compound; symmetry; theory; result
Ga4InP3As2; R3m, no. 160; DFT (PBE); "length of lattice vector a 4.021 angstrom; c 49.53 angstrom; ρ 4.572 g cm⁻³; average nearest-neighbor distance 2.440 angstrom; min. internuclear distance 2.389 angstrom"
SnSTe; P3m1, no. 156; PBE+D3(BJ); formation energy per atom -0.25 eV atom⁻¹